crystal  space group  system  functional  remark  result
L10 AuCu  P4/mmm  -  r2SCAN meta-GGA  without LO-TO splitting  ω_max(Γ) 191 cm^-1
ordered CdGa0.5Al0.5  C2/m  -  r2SCAN meta-GGA  -  E_f 0.13 eV atom⁻¹
CdZn2S2Se  Cmc2_1  -  M06  -  calculated lowest direct bandgap 3.170 eV
Zn4LaCd  P4/mmm  -  r2SCAN meta-GGA  -  softest optical mode frequency at q = 0 (negative if unstable) 50.71 cm^-1
Ti2Sn3S4Se6  P3m1  cell parameters taken from Hf2Sn3S4Se6  rVV10  doubtful: the gap is so narrow that the bands may be crossed or inverted  calculated lowest direct bandgap 0.047 eV
Ag5AuIn2  I4/mmm  -  r2SCAN meta-GGA  -  electron-phonon resistivity at 300 K 7.0 uOhm cm
Zr2RhHg  P4/mmm  -  DFT-LDA  -  mean atomic volume 18.3 Å^3/atom
HfZr2C3  P3m1  ε_biax = +1.6% in the (0001) plane  HSE06 hybrid DFT  -  calculated band gap 0.90 eV
Zn2SnTe2Se2  P2  -  r2SCAN meta-GGA  -  mean atomic volume 29.0 Å^3/atom
Ni7Ag  Fm-3m  -  DFT (PBEsol)  -  bulk modulus 208 GPa
ordered Sn0.4Ge0.6Se0.4Te0.2S0.4  Cm  -  MS1  doubtful: it includes the strain energy of another functional's geometry  E_f -0.17 eV atom⁻¹
CsCaCuSe2  Cmme  -  DFT (PBEsol)  -  mean atomic volume 32.1 Å^3/atom